DFT results

harmonic transition-state theory on optB88-vdW//rev-vdW-DF2 gives dissociation of adsorbed Al(CH$_3$)Br into adsorbed Al(CH$_3$) and an adsorbed Br atom on Al-terminated γ-TiAl(110) (remark: the same calculation in rev-vdW-DF2 missed its lab check on barriers) a decadic logarithm of the forward rate coefficient in s⁻¹ at 200 °C of 11.6, a decadic logarithm of the forward rate coefficient in s⁻¹ at 300 °C of 11.8, a decadic logarithm of the forward rate coefficient in s⁻¹ at 400 °C of 11.9 and a 300 °C reverse rate constant per site at unit coverages, log10(k/s⁻¹) of 11.8.
harmonic transition-state theory on r2SCAN+rVV10//rev-vdW-DF2 gives the reaction Mo((CH3)3CN)2(N(CH3)2)* → Mo((CH3)3CN)2* + N(CH3)2* on Si-terminated Mo3Si(110) (remark: the same calculation in rev-vdW-DF2 missed its lab check on barriers) a decadic logarithm of the forward rate coefficient in s⁻¹ at 200 °C of 7.6, a decadic logarithm of the forward rate coefficient in s⁻¹ at 300 °C of 8.5, a decadic logarithm of the forward rate coefficient in s⁻¹ at 400 °C of 9.1 and a 300 °C reverse rate constant per site at unit coverages, log10(k/s⁻¹) of 3.6.
harmonic transition-state theory on r2SCAN+rVV10//rev-vdW-DF2 gives the reaction C2H5* → CH3* + CH2* on Co(0001) (remark: the same calculation in rev-vdW-DF2 missed its lab check on barriers) a decadic logarithm of the forward rate coefficient in s⁻¹ at 200 °C of 0.2, a decadic logarithm of the forward rate coefficient in s⁻¹ at 300 °C of 2.5, a decadic logarithm of the forward rate coefficient in s⁻¹ at 400 °C of 4.2 and a 300 °C reverse rate constant per site at unit coverages, log10(k/s⁻¹) of 3.8.
harmonic transition-state theory on optB88-vdW//rev-vdW-DF2 gives the reaction Al(CH3)2(Cp)* → Al(CH3)2* + (Cp)* on Al/Ir-terminated IrAl(110) (remark: the same calculation in rev-vdW-DF2 missed its lab check on barriers) a decadic logarithm of the forward rate coefficient in s⁻¹ at 200 °C of 8.3, a decadic logarithm of the forward rate coefficient in s⁻¹ at 300 °C of 9.3, a decadic logarithm of the forward rate coefficient in s⁻¹ at 400 °C of 9.9, a 300 °C reverse rate constant per site at unit coverages, log10(k/s⁻¹) of 9.3 and a log10 of the reaction probability per incident gas molecule at 300 °C of 0.0.
harmonic transition-state theory on optB88-vdW//rev-vdW-DF2 gives the reaction CH3C(CH)CH* → CH2C(CH)CH* + H* on Si-terminated hexagonal MoSi2(10-11) (remark: the same calculation in rev-vdW-DF2 missed its lab check on barriers) a decadic logarithm of the forward rate coefficient in s⁻¹ at 200 °C of 2.7, a decadic logarithm of the forward rate coefficient in s⁻¹ at 300 °C of 4.4, a decadic logarithm of the forward rate coefficient in s⁻¹ at 400 °C of 5.6 and a 300 °C reverse rate constant per site at unit coverages, log10(k/s⁻¹) of 6.5.
harmonic transition-state theory on r2SCAN+rVV10//rev-vdW-DF2 predicts that the reaction SiI$_3$CH$_2$CHCH$_2$* → CH$_2$CHCH$_2$* + SiI$_3$* on Ni-terminated δ-Ni$_2$Si(100) (axes b < a < c) (remark: the same calculation in rev-vdW-DF2 missed its lab check on barriers; only an estimate, as no saddle converged) has a decadic logarithm of the forward rate coefficient in s⁻¹ at 200 °C of 8.9, a decadic logarithm of the forward rate coefficient in s⁻¹ at 300 °C of 9.7, a decadic logarithm of the forward rate coefficient in s⁻¹ at 400 °C of 10.3, a 300 °C reverse rate constant per site at unit coverages, log10(k/s⁻¹) of -3.0 and a log10 of the reaction probability per incident gas molecule at 300 °C of 0.0.
harmonic transition-state theory on RPBE//rev-vdW-DF2 predicts that NH$_3$* dissociation to NH$_2$* + H* at the (211) surface of iridium has a decadic logarithm of the forward rate coefficient in s⁻¹ at 200 °C of 3.5, a decadic logarithm of the forward rate coefficient in s⁻¹ at 300 °C of 5.1, a decadic logarithm of the forward rate coefficient in s⁻¹ at 400 °C of 6.2, a 300 °C reverse rate constant per site at unit coverages, log10(k/s⁻¹) of 0.1 and a log10 of the reaction probability per incident gas molecule at 300 °C of -2.9.
harmonic transition-state theory on RPBE//rev-vdW-DF2 predicts that CH$_3$NC(CH$_3$)NC(a) → CH$_3$CNCH$_3$(a) + CN(a), RhAl(110), Al/Rh termination has a decadic logarithm of the forward rate coefficient in s⁻¹ at 200 °C of -0.9, a decadic logarithm of the forward rate coefficient in s⁻¹ at 300 °C of 1.4 and a decadic logarithm of the forward rate coefficient in s⁻¹ at 400 °C of 3.0.
harmonic transition-state theory on optB88-vdW//rev-vdW-DF2 predicts that the reaction SiH4* + Cl* → SiH3* + HCl* on Si-terminated ZrSi2(021) (axes c < a < b) (remark: the same calculation in rev-vdW-DF2 missed its lab check on barriers; probably too high; only an estimate, as no saddle converged) has a lg(k$_f$/s⁻¹) at 200 °C, site-normalised, unit coverages of -3.1, a lg(k$_f$/s⁻¹) at 300 °C, site-normalised, unit coverages of -0.3, a lg(k$_f$/s⁻¹) at 400 °C, site-normalised, unit coverages of 1.6 and a 300 °C reverse rate constant per site at unit coverages, log10(k/s⁻¹) of 5.9.
harmonic transition-state theory on optB88-vdW//rev-vdW-DF2 gives the elementary step BN(C(CH$_3$)(NCH$_3$))(CH$_3$)* → B* + Me-amd* over Ru(10-15) (Me-amd: N,N'-dimethylacetamidinate) (remark: the same calculation in rev-vdW-DF2 missed its lab check on barriers) a decadic logarithm of the forward rate coefficient in s⁻¹ at 200 °C of 3.4, a decadic logarithm of the forward rate coefficient in s⁻¹ at 300 °C of 5.0, a decadic logarithm of the forward rate coefficient in s⁻¹ at 400 °C of 6.1 and a 300 °C reverse rate constant per site at unit coverages, log10(k/s⁻¹) of 5.3.
harmonic transition-state theory on optB88-vdW//rev-vdW-DF2 gives cleavage of fluorine from surface-bound TiF$_2$, with TiF and F both staying adsorbed, on Al$_3$Ti(110) terminated by aluminum (remark: the same calculation in rev-vdW-DF2 missed its lab check on barriers) a decadic logarithm of the forward rate coefficient in s⁻¹ at 200 °C of 2.3, a decadic logarithm of the forward rate coefficient in s⁻¹ at 300 °C of 4.3, a decadic logarithm of the forward rate coefficient in s⁻¹ at 400 °C of 5.7 and a 300 °C reverse rate constant per site at unit coverages, log10(k/s⁻¹) of 9.7.
harmonic transition-state theory on r2SCAN+rVV10//rev-vdW-DF2 gives CHCHCHCHC(a) → CHCHCH(a) + CHC(a), NiAl(110), Al/Ni termination (remark: the same calculation in rev-vdW-DF2 missed its lab check on barriers) a decadic logarithm of the forward rate coefficient in s⁻¹ at 200 °C of 0.1, a decadic logarithm of the forward rate coefficient in s⁻¹ at 300 °C of 2.3, a decadic logarithm of the forward rate coefficient in s⁻¹ at 400 °C of 3.9 and a 300 °C reverse rate constant per site at unit coverages, log10(k/s⁻¹) of 5.7.